Calculated properties

crystal; space group; system; theory; remark; result
K4Ta3BiO12; Im-3m; Ti substituting for Ta, 1 in 6; BEEF-vdW; doubtful; "total magnetic moment per cell 0.000 μ_B; maximum site-projected spin moment 0.001 μ_B"
CrPt6In; P4/mmm; neutral carbon interstitial (C(i)), calculated in a cell of 32 atoms; WC; doubtful; total magnetic moment per cell 10.37 μ_B
Rb2AsP2; Fmmm; neutral phosphorus vacancy (V(P)), calculated in a cell of 30 atoms; DFT (r2SCAN); -; "total magnetic moment per cell 1 μ_B; maximum site-projected spin moment 0.158 μ_B"
Fe2P2O7; C2/m; substitutional antimony on the phosphorus site (Sb(P)), 1 of 6 replaced; DFT-PBEsol; -; "total magnetic moment per cell 24 μ_B; maximum site-projected spin moment 3.477 μ_B"
wurtzite ZnS; P63mc; substitutional nickel on the zinc site (Ni(Zn)), 1 of 18 replaced; DFT (r2SCAN); -; "total magnetic moment per cell 1.999 μ_B; maximum site-projected spin moment 1.369 μ_B"
La4Ni3O8; Fmmm; substitutional phosphorus on the oxygen site (P(O)) (site 1 of 3), 1 of 16 replaced; HISS; doubtful: the cells may be in different spin or electronic states, so their differences needn't come from the stated change; total magnetic moment per cell 3 μ_B
LiNbO3-type LiTaO3; -; substitutional gallium on the lithium site (Ga(Li)), 1 of 8 replaced; TM; doubtful: the moment doesn't fit the electron count, so bands are partly filled on this k-mesh; "total magnetic moment per cell 0.694 μ_B; maximum site-projected spin moment 0.093 μ_B"
KTcCl3; Cc; neutral potassium vacancy (V(K)) (site 1 of 2), calculated in a cell of 40 atoms; r2SCAN+rVV10; -; "total magnetic moment per cell 1 μ_B; maximum site-projected spin moment 0.516 μ_B"
La2W2O9; P-1; substitutional phosphorus on the oxygen site (P(O)) (site 7 of 9), 1 of 18 replaced; HLE17; -; "total magnetic moment per cell 1 μ_B; maximum site-projected spin moment 0.402 μ_B"
IrNi5; P-62m; neutral Ni-on-Ir antisite, 36-atom cell; BEEF-vdW; doubtful; total magnetic moment per cell 24.89 μ_B
orthorhombic BeSiN2; -; substitutional bismuth on the beryllium site (Bi(Be)), 1 of 8 replaced; MS1; -; "total magnetic moment per cell 0.999 μ_B; maximum site-projected spin moment 0.254 μ_B"
rhombohedral LaAlO3; -; substitutional niobium on the aluminum site (Nb(Al)), 1 of 8 replaced; DFT (LDA); -; "total magnetic moment per cell 2 μ_B; maximum site-projected spin moment 0.684 μ_B"
Mn3SnC; Pm-3m; substitutional nitrogen on the carbon site (N(C)), 1 of 7 replaced; hybrid DFT (HSE06); -; "total magnetic moment per cell 64.63 μ_B; maximum site-projected spin moment 3.012 μ_B"
ordered Hf0.75Zr0.25O2; Pm; substitutional phosphorus on the oxygen site (P(O)) (site 2 of 8), 1 of 16 replaced; DFT-PBEsol; -; "total magnetic moment per cell 1 μ_B; maximum site-projected spin moment 0.379 μ_B"
GaS; R-3m; substitutional germanium on the gallium site (Ge(Ga)), 1 of 14 replaced; rMS-RPBEl; -; "total magnetic moment per cell 0.999 μ_B; maximum site-projected spin moment 0.172 μ_B"
BeCu2Cl4; I-42m; neutral interstitial copper (Cu(i)), calculated in a cell of 35 atoms; DFT (LDA); doubtful: the moment doesn't fit the electron count, so bands are partly filled on this k-mesh; "total magnetic moment per cell 0.776 μ_B; maximum site-projected spin moment 0.118 μ_B"
monoclinic InVO4; C2/m; substitutional hafnium on the indium site (Hf(In)) (site 2 of 2), 1 of 4 replaced; vdW-DF2; -; "total magnetic moment per cell 1 μ_B; maximum site-projected spin moment 0.376 μ_B"
KSO4; P-1; neutral K vacancy, 24-atom cell; DFT-PBEsol; -; "total magnetic moment per cell 1.001 μ_B; maximum site-projected spin moment 0.274 μ_B"
Ba3SiO5; I4/mcm; substitutional zinc on the silicon site (Zn(Si)), 1 of 4 replaced; r2SCAN+rVV10; -; "total magnetic moment per cell 2 μ_B; maximum site-projected spin moment 0.242 μ_B"
Rh3Bi2S2; R-3m; substitutional manganese on the rhodium site (Mn(Rh)), 1 of 12 replaced; hybrid DFT (HSE06); doubtful; total magnetic moment per cell 6.565 μ_B
Sc4C3; I-43d; substitutional arsenic on the carbon site (As(C)), 1 of 12 replaced; DFT-PBEsol; doubtful; "total magnetic moment per cell 0.240 μ_B; maximum site-projected spin moment 0.019 μ_B"
CuAlCl4; I-4; Ge substituting for Al, 1 in 5; DFT (r2SCAN); -; "total magnetic moment per cell 1 μ_B; maximum site-projected spin moment 0.154 μ_B"
YMnGeO5; P-1; neutral manganese vacancy (V(Mn)) (site 1 of 2), calculated in a cell of 32 atoms; DFT (r2SCAN); -; "total magnetic moment per cell 3 μ_B; maximum site-projected spin moment 2.522 μ_B"
LiInPb2O6; R3; neutral lead vacancy (V(Pb)) (site 2 of 2), calculated in a cell of 30 atoms; AM05; -; "total magnetic moment per cell 4 μ_B; maximum site-projected spin moment 0.780 μ_B"